Calculated properties

| Formula | Symmetry | System | expt. | Theory | Remark | Formation enthalpy [eV] |
|---|---|---|---|---|---|---|
| silicon | - | V_{Si} (q = 0), 54 atoms per supercell, pure elements as reference | Si (Fd-3m): vacancy formation energy 3.6 eV (EPR) | GGA-PBE | - | 3.3 |
| trigonal ordered Mg0.25Zn0.75O | P3m1 | Mg_{i} (q = 0), 32 atoms per supercell, pure elements as reference | - | PBE+D3 | doubtful: it includes the strain energy of another functional's geometry | 2.3 |
| monoclinic copper diphosphide | P21/c | V_{Cu} (q = 0), 24-atom host supercell, P-rich regime | - | PET-OMAD-S+D3(BJ) (machine-learned potential) | - | 0.3 |
| Hf2Ti2NbN5 | Imm2 | neutral Hf vacancy (site 1 of 2), 50-atom cell, from the pure elements | - | PET-OMat-S (machine-learned potential) | - | 2.4 |
| rhombohedral Ba1 I1 P1 Sr1 | R3m | I_{i} (q = 0), 28 atoms per supercell, pure elements as reference | - | GGA-PBEsol | - | 0.0 |
| monoclinic tetratantalum hafnium pentacarbide | C2/m | H_{i} (q = 0), 30 atoms per supercell, pure elements as reference | - | PET-OMat-S (machine-learned potential) | - | 1.8 |
| hexagonal Mo1 S4 Ti1 | P-6m2 | V_{Ti} (q = 0), 24 atoms per supercell, pure elements as reference | - | PBE+D3(BJ) | doubtful: the cell, or its vacuum, may be too small for this result | 5.0 |
| orthorhombic Al3 As2 P1 | C222 | V_{As} (q = 0) (site 2 of 3), 24 atoms per supercell, pure elements as reference | - | DFT-LDA | doubtful: it includes the strain energy of another functional's geometry | 4.2 |
| alpha-calcium hydride | - | V_{H} (q = 0) (4-fold site), 24-atom host supercell, Ca-rich regime | - | PW91 | doubtful: it includes the strain energy of another functional's geometry | 0.4 |
| monoclinic C3 Ge2 Si1 | Cm | H_{i} (q = 0), 36 atoms per supercell, pure elements as reference | - | GGA-PBE | - | 1.8 |
| monoclinic Al2 As3 Ga1 | Cc | Al_{Ga} (q = 0), 36 atoms per supercell, pure elements as reference | - | GGA-PBEsol | - | -0.3 |
| trigonal C2 I1 Nb3 | P-3m1 | I_{Nb} (q = 0) (6-fold site), 24 atoms per supercell, pure elements as reference | - | DFT-LDA | doubtful: it includes the strain energy of another functional's geometry | 10.4 |